First-principles data

r2SCAN+rVV10 gives a neutral vacancy on the Se sublattice in Zn2GeSe4 [I-42m, tetragonal] a change of the net moment by a vacancy of 0.00 μB.